The (0 1 1) face of NbCaO3 [P-1] was studied in r2SCAN, where its valence band maximum below the vacuum level equals 3.03 eV.
The (2 1 1) face of InCu2O4 [I4_1/a] was studied in r²SCAN+U+rVV10, where its valence band maximum below the vacuum level equals 6.22 eV.
Within r2SCAN, the (0 1 0) face of AlCaLiN2 [Pmc2_1] is found to have a valence band maximum below the vacuum level of 2.70 eV.
The (01-12) face of BiAgO2 [R-3m] was studied in r²SCAN+rVV10, where its valence band maximum below the vacuum level equals 4.43 eV.
The (10-10) surface of LiFeO2 [P63mc] was studied in r2SCAN, where its valence band maximum below the vacuum level equals 4.29 eV.
Within r2SCAN, the (120) surface of In14AlSb3As12 [I-4] is found to have a valence band maximum below the vacuum level of 5.04 eV.
The (100) surface of BaBi2O4 [C2/m] was studied in r²SCAN+rVV10, where its valence band maximum below the vacuum level equals 4.91 eV.
The (0 0 1) face of CuBa10B5N12 [P4_2/mnm] was studied in r2SCAN, where its valence band maximum below the vacuum level equals 1.63 eV.
The (0 1 0) face of MoBa2O5 [Pna2_1] was studied in r2SCAN, where its valence band maximum below the vacuum level equals 3.97 eV.
The (0001) face of Ba9Ge3N10 [P6_3/m] was studied in r2SCAN, where its valence band maximum below the vacuum level equals 2.23 eV.
Within r2SCAN, the (0 1 0) face of MgSi2O5 [Pbcn] is found to have a valence band maximum below the vacuum level of 7.41 eV.
The (11-20) surface of Cs2NaGdHF5 [P3m1] was studied in r2SCAN, where its valence band maximum below the vacuum level equals 5.11 eV.